Calculated properties

Formula & Symmetry & System & Theory & Remark & Result \\
\hline
MgAl$_2$O$_4$ spinel & #227 & magnesium-site zirconium (ZrMg), Δμ$_i$ = 0 for all elements, relative to the elemental phases & rev-vdW-DF2 with HSE06 band edges & not checked against measurements & formation energy (E$_F$ = E$_g$/2) 0.41 eV; most stable charge state with the Fermi level at midgap 2 e \\
hydroxylated ($\bar{1}$11) face of monoclinic-phase ZrO$_2$ bearing 4.5 bridging OH groups per square nanometer & - & C atom (bonded to H, 2 C and Ru; one of 7 alike) of intact adsorbed Ru(EtCp)2, surface coverage 0.75 nm⁻² & r2SCAN+rVV10 & - & bonded C–H distance 1.08 Å; bond distance R(C–C) 1.43 Å; bonded C–Ru distance 2.19 Å; vertical position with respect to the top non-H surface atom prior to adsorption 2.5 Å \\
decomposition of SiH$_3$CH$_3$* to SiH$_2$CH$_3$* + H* over silicon-terminated tetragonal MoSi$_2$(112) with preadsorbed chlorine (8.1 atoms/nm²) & - & slab area 1.24 × 10⁻¹⁴ cm² per cell & harmonic transition-state theory on RPBE//rev-vdW-DF2 & the layer has a lower arrangement that the search missed; the surface itself rearranges; the layer rearranges into a higher form than its reference, and a lower one may exist; may include a further rebuilding of the surface & common logarithm of the reaction probability per surface collision from the gas phase at 300 °C, layer blocking not included -27.0 \\
complexation equilibrium Au(C$_2$H$_3$N$_3$)(H$_2$O)⁺ + C$_2$H$_3$N$_3$ = Au(C$_2$H$_3$N$_3$)$_2$⁺ + H$_2$O in aqueous medium & - & ligand, in any protonation state: 1,2,4-triazole & ωB97M-V/SMD//B3LYP-D4 with 12 explicit outer waters plus a DLPNO-CCSD(T) correction found without them & the same calculation in ωB97M-V/SMD missed its lab check; the method's mean absolute error on like measurements is 2.3 log units & log K for binding at 25 °C 8.2 \\
gaseous RuOBr3 & - & name: tribromooxoruthenium & binary-encounter-Bethe (BEB) theory on G0W0 levels//ωB97X-D3(BJ) & not checked against measurements & maximum total electron ionization cross section σ$_{max}$ 18.9 Å²; position of the maximum in the electron ionisation cross-section 68 eV \\
2H-MoS$_2$ (P63/mmc) with a substitutional Sn_Mo density of 7.7×10²⁰ cm⁻³ (4.17% of the Mo sublattice) & - & 3D bulk layered phase, charge-neutral ordered dopants, undoped r2SCAN+rVV10 cell, mm2 dopant site, no spin-orbit & LAK on r2SCAN+rVV10 geometries & not checked against measurements; another form is close in energy, and other methods may prefer it & dopant-induced CB edge shift (host-core reference) -0.008 eV; conduction-band-edge spectral weight after doping 83 %; Sn character of the CBM 0.9 %; CBM exchange splitting ΔE$_{ex}$ (minority − majority) 0.094 eV \\
wet-etch step in which H$_3$PO$_4$ in water breaks the W-O bond of the WO$_3$ cluster model WO$_2$(OH)-OWO$_2$OH & - & 1 further explicit water, etchant at 1 mol/L, an alternative to the lowest path found, a path on which the metal first binds the new group & ωB97M-V/SMD//B3LYP-D4 & this method missed its lab check; the metal has fewer neighbors than in many solids, so may react far more easily than its film; the metal may hold too few waters; ωB97M-V's barriers on metals are below measured ones; forms with a further bridge, which can be much lower, were left out & maximum Gibbs energy rise from the reactants or any minimum to a later transition state at 25 °C 42.0 kJ mol⁻¹ \\
HfZrO$_4$ & #7 & oxygen divacancy (VO–VO), O sites coordinated by 2 Hf + 2 Zr (mean bond 2.19 Å) and by 2 Hf + 2 Zr (mean bond 2.19 Å), magnetic moment 1 μB for q = -1 and 0 μB for q = -2, q = -2 in its metastable geometry & r2SCAN meta-GGA & one charge is never the lowest (negative U); such values missed their lab check & Franck–Condon energy E$_{FC}$ in final charge state -1, from the ground-state geometry of initial charge state -2 0.61 eV; mean number of phonons emitted (Huang–Rhys factor) on relaxing in charge state -1 from the charge -2 geometry 16; ħω_eff, charge state q = -1, along the -1/-2 configuration coordinate 26 meV; Franck–Condon energy E$_{FC}$ in final charge state -2, from the ground-state geometry of initial charge state -1 0.53 eV; mean number of phonons emitted (Huang–Rhys factor) on relaxing in charge state -2 from the charge -1 geometry 13; ħω_eff, charge state q = -2, along the -1/-2 configuration coordinate 25 meV \\
beta-Si$_3$N$_4$ (0001) (clean surface) & - & O atom (bonded to C; O-C 1.13 Å) of intact adsorbed Mo(CO)6, surface coverage 0.67 nm⁻² & PBEsol ΔSCF on r2SCAN+rVV10 geometries & its lab check passed, but had no case like this; the surface is metastable, as it has a lower form; at best metastable, as a reacted form is lower; less sure, as electrons probably drifted into a level that the hole pulls down & E$_B$(O 1s) (adsorbate-free surface E$_{vac}$ = 0, calibrated to one experimental line) 539.72 eV \\
Cu & #225 & ordered alloy with tellurium at a site fraction x = 1/16 on the copper sublattice, neutral Cu$_{15}$Te cell of space group Im-3m, uniaxial tension along [110], other stress components relaxed & GGA-PBEsol & - & Cauchy stress at 10% tensile strain 3.60 GPa \\
single magnesium adatom on a bare GaAs(110) surface & - & no chemical reaction with the support & r2SCAN+rVV10 & this method missed its lab check & adsorption energy relative to the isolated gas-phase atom (positive = exothermic) 1.63 eV \\
a-Hf$_{0.5}$Zr$_{0.5}$O$_2$ on a-SiO$_2$ & - & Hf atom (bonded to 6 O at 1.97 to 2.17 Å; 4.0 Å from the defect's centre; 3.3 Å into the amorphous Hf0.5Zr0.5O2 from the interface) at interstitial H (charge -1; 3.0 Å into the amorphous Hf0.5Zr0.5O2 from the interface) in a stack & PBEsol ΔSCF on HSE06 geometries & atoms' shifts narrowly missed their lab check; one small model of the interface; the frozen core made Hf's shifts 21% too large in test molecules & Hf 4f binding energy shift relative to the average inside the defect-free amorphous Hf$_{0.5}$Zr$_{0.5}$O$_2$ -0.32 eV; Hf 4f initial-state shift with respect to the average binding energy in the interior of the amorphous Hf$_{0.5}$Zr$_{0.5}$O$_2$ without the defect -0.44 eV; total minus initial-state Hf 4f BE shift, both measured from the mean line inside the amorphous Hf$_{0.5}$Zr$_{0.5}$O$_2$ with the defect absent 0.12 eV \\
slab of GaN(0001) passivated with NH$_2$ on ¾ of its uppermost Ga atoms and NH$_3$ on the remaining ¼, after one-for-one replacement of NH$_2$ by Br to a coverage of 8.6 Br/nm² & - & periodic surface cell, 1.05 nm² in area & RPBE//r2SCAN+rVV10 & a rebuilt layer, which a real surface needn't reach; the polar slab has an unscreened field & vacuum level offset between the modified and unmodified surfaces (modified minus unmodified), referenced to the bulk-like region of the slab 2.54 eV \\
the gas-phase ion-pair formation e⁻ + SnF(hmds) → Sn(hmds)⁺ + F⁻ + e⁻ & - & hmds: bis(trimethylsilyl)amido & r2SCAN-D4//ωB97X-D3(BJ) & not checked against measurements & 0 K thermochemical threshold energy 7.74 eV \\
a-In-Zn-O (cation ratio In:Zn = 1:1) & - & O atom (neighbours Zn at 1.97 Å (which has 4 O), In at 2.22 Å (4 O), In at 2.26 Å (5 O), In at 2.30 Å (5 O); 4.16 Å from the defect) at an O vacancy holding one H (charge 0; as H on metal; the missing O was bonded to 3 In; nearest metals In at 2.0 Å, In at 2.3 Å, Zn at 2.8 Å, In at 2.8 Å and Zn at 3.2 Å) & LAK on r2SCAN geometries & a learned potential made the glass; it may ionize in a larger cell; this form is never the stable one in HSE06 & spin-up minus spin-down s-electron count in the atomic PAW sphere 0.011 electrons; p-projected spin density integrated over the atomic PAW sphere 0.070 electrons \\
hydrogen-terminated Ge(111) surface & - & reaction Ga(CH3)3(g) + H* → Ga(CH3)2* + CH4(g) (exchange with a surface group; the two bonds swap partners) at a surface Ge atom, slab model with a 1.25 nm² lateral cell & transition-state theory on r2SCAN+rVV10 & not checked against measurements & log10 of the rate in s⁻¹ per unoccupied site for gas-phase reactant at 1 Torr crossing the barrier at 300 °C -5.1; log10 of the rate in s⁻¹ per unoccupied site for gas-phase reactant at 1 Torr crossing the barrier at 400 °C -4.3; log10 of the rate in s⁻¹ per unoccupied site for gas-phase reactant at 1 Torr crossing the barrier at 500 °C -3.7; lg(k/s⁻¹), adsorbed state → TS, at 300 °C 3.6; lg(k/s⁻¹), adsorbed state → TS, at 400 °C 4.8; lg(k/s⁻¹), adsorbed state → TS, at 500 °C 5.7 \\
(101) surface of α-cristobalite SiO$_2$ with 4.9 Q³ silanols/nm² & - & band of the Mo-H stretch of MoH bonded to two N and O (one mode per cell) at the reacting site after the step O-Mo(NMe2)3* → O-MoH(NMe2)2* + MeN=CH2 (earlier: Mo(NMe2)4 binds at O-H and loses NMe2 as HNMe2), computational cell 1.6 nm² in area & r2SCAN+rVV10 & not checked against measurements; the product may have lower forms & IR band intensity per simulation cell (electric field along the surface normal) 33 km/mol \\
gaseous HfCl3(hmds) & - & name: (bis(trimethylsilyl)amido)trichlorohafnium & G0W0@ωB97X-D3(BJ)//ωB97X-D3(BJ) & not checked against measurements & binding energy of occupied level 19 counted down from the HOMO, degenerate levels counted once 16.8 eV; binding energy of occupied level 20 counted down from the HOMO, degenerate levels counted once 22.3 eV; binding energy of occupied level 21 counted down from the HOMO, degenerate levels counted once 22.9 eV; binding energy of occupied level 22 counted down from the HOMO, degenerate levels counted once 23.3 eV; binding energy of occupied level 23 counted down from the HOMO, degenerate levels counted once 24.2 eV; binding energy of occupied level 24 counted down from the HOMO, degenerate levels counted once 24.4 eV \\
zircon-type ZrSiO$_4$ & - & silicon-site phosphorus neighboring zirconium-site lanthanum (PSi–LaZr), lowest-energy structure taken separately for each charge & HSE06 hybrid DFT & the supercell may bias an open shell's anisotropy; not checked against measurements & algebraically smallest eigenvalue of P$_{ij}$, the elastic dipole tensor, in the +1 charge state with E$_F$ at the valence-band edge (positive if the crystal expands) 21.1 eV; elastic dipole tensor, middle principal component, q = +1, E$_F$ at VBM, positive if the defect expands the lattice 24.0 eV; largest elastic dipole eigenvalue at charge +1, Fermi energy at the valence-band maximum (positive if the lattice expands) 25.0 eV \\
cleavage of the Si–Si bond in the Si cluster model Si(SiH$_3$)(OH)$_2$-SiH$_3$ by aqueous HF$_2$⁻ & - & no extra explicit waters, [etchant] = 1 mol/L, by an associative mechanism & ωB97M-V/SMD//B3LYP-D4 & this method missed its lab check; with so few waters the barrier may be far off & maximum Gibbs energy rise from the reactants or any minimum to a later transition state at 25 °C 33.4 kJ mol⁻¹; common logarithm of the transition-state theory (TST) rate per bond per second in 1 molar etchant at 25 °C 6.9; log10 of the bimolecular Eyring rate constant per bond (L mol⁻¹ s⁻¹, 25 °C, dilute limit) 7.7 \\
a-Ga-Zn-O (cation ratio Ga:Zn = 1:5) & - & O atom (of a hydroxyl; neighbours Zn at 2.01 Å (which has 4 O), Zn at 2.09 Å (4 O), Zn at 2.18 Å (4 O); H at 0.969 Å; 0.97 Å from the defect) at interstitial H (charge +1; as a hydroxyl; nearest metals Zn at 2.6 Å, Zn at 2.7 Å, Zn at 2.8 Å, Zn at 3.0 Å and Zn at 3.0 Å) & r2SCAN with a full core hole & such values missed their lab check; a learned potential made the glass; includes a lasting rearrangement of the glass & O K-edge absorption onset shift relative to the same atom without the defect 1.89 eV; shift in the center of gravity of the O K-edge absorption relative to the same atom without the defect 0.73 eV \\
clean monoclinic HfO$_2$($\bar{1}$11) slab & - & C atom (bonded to 2 H, O and C; one of 4 alike) of intact adsorbed Si(OEt)4, surface coverage 0.76 nm⁻² & r2SCAN ΔSCF on r2SCAN+rVV10 geometries & its lab check passed, but had no case like this & E$_B$(C 1s) (adsorbate-free surface E$_{vac}$ = 0, calibrated to one experimental line) 291.84 eV \\
cubic SrTiO$_3$ (Pm-3m) doped with Cl on 2.08% of the O sites (1.0×10²¹ cm⁻³) & - & neutral dopants arranged periodically, fixed undoped r2SCAN cell, without spin-orbit interaction & TASK on r2SCAN geometries & not checked against measurements; forms that distort the whole host were lower & carrier group velocity at the Fermi surface divided by that of the pristine host band, corrected for the array's zone folding 0.99; retained spectral weight (unfolded band, Fermi surface) 95 %; relative Cl weight in the band's Fermi-surface states 0.1 %; Fermi-surface band character from the original atom on the dopant site, before substitution 0.0 % \\
the reaction PCH3* → CH3* + P* on Al/Cu-terminated θ-CuAl2(101) & - & - & harmonic transition-state theory on r2SCAN+rVV10//rev-vdW-DF2 & the same calculation in rev-vdW-DF2 missed its lab check on barriers & log₁₀ of the forward rate constant k$_f$ (s⁻¹) at 200 °C -0.4; log₁₀ of the forward rate constant k$_f$ (s⁻¹) at 300 °C 1.9; log₁₀ of the forward rate constant k$_f$ (s⁻¹) at 400 °C 3.5; log10 of the reverse rate constant in s⁻¹ at 300 °C, per site at unit coverages -0.3 \\
MgZnSe$_2$ & #115 & magnesium-site lithium (LiMg), atomically ordered alloy & r2SCAN+rVV10 with HSE06 band edges + a polaron self-interaction correction & a charge may not be stable; such peaks were too low in GaN; this method missed its lab check on levels & emission peak energy for radiative electron capture in charge state 0 1.87 eV \\
shorted FeCAP made of (001)-oriented Pca21 Hf$_{0.5}$Zr$_{0.5}$O$_2$ and (111)-oriented, titanium-terminated TiN electrodes & - & 8 cation planes thick, ordered alloy, rock-salt TiN strained to fit the film, abrupt single-domain model, polarization counted from cubic fluorite, with Ru in place of the metal of the electrode's first plane at its top interface, polarized away from the top interface, planes counted from the interface that the polarization points away from & r2SCAN+rVV10 & not checked against measurements; the film became distorted at an interface & mean cation Bader charge q$_{Bader}$ in cation plane 7 2.54 e; mean cation Bader charge q$_{Bader}$ in cation plane 8 1.97 e \\
bare hexagonal La2O3(0001) & - & Si atom (bonded to 3 C and Cl) of intact adsorbed SiMe3Cl, coverage 0.83 per nm² & r2SCAN+rVV10 & at best metastable, as a reacted form is lower & distance from Si to its nearest bonded C neighbour 1.86 Å; largest bonded Si–C distance 1.87 Å; bonded Si–Cl distance 2.11 Å; vertical position with respect to the top non-H surface atom prior to adsorption 3.3 Å \\
a-Ga-Zn-O (cation ratio Ga:Zn = 1:2) & - & Ga atom (bonded to 4 O at 1.83 to 1.87 Å), quenched structure 7, no defects & LAK on r2SCAN geometries & such values missed their lab check; a learned potential made the glass & ⁷¹Ga quadrupolar coupling constant C_Q -7.2 MHz \\
bare Ru(0001) & - & Cl atom (bonded to Al, and to Ru of the surface; one of 2 alike) of intact adsorbed AlMeCl2, coverage 0.99 per nm² & r2SCAN on r2SCAN+rVV10 geometries & at best metastable, as a reacted form is lower & net Bader charge of the chlorine atom in the ground state -0.69 e; Bader atomic charge q(Cl) in the core-hole final state, hole charge counted -0.09 e; Bader electrons gained by the adsorbate upon core-hole creation (overestimates the charge transfer) 0.55 \\
the gas-phase ion-pair formation e⁻ + YCp2H → YCpH⁺ + Cp⁻ + e⁻ & - & - & ωB97M-V//ωB97X-D3(BJ) & not checked against measurements & 0 K thermochemical threshold energy 8.25 eV \\
amorphous In-Ga-Zn-O (In:Ga:Zn = 4:2:3) & - & O atom (bonded to 2 In and 2 Zn; 3.22 Å from the defect) at interstitial H (charge +1; as a hydroxyl; nearest metals In at 2.6 Å, In at 2.7 Å, In at 2.8 Å, In at 2.9 Å and Ga at 3.1 Å) & r2SCAN meta-GGA & such values missed their lab check; a learned potential made the glass & oxygen-17 quadrupolar coupling C_Q 1.66 MHz; quadrupolar asymmetry parameter η$_Q$ 0.22 \\
anatase (TiO$_2$) & - & titanium-site manganese (MnTi), charge -2, spin 5/2, about D2d symmetry, nucleus: Mn with 6 O at 2.05 to 2.19 Å, part of the defect and with the most spin & r2SCAN on HSE06 geometries & - & integrated spin magnetization in the atom's Voronoi volume 4.406 electrons \\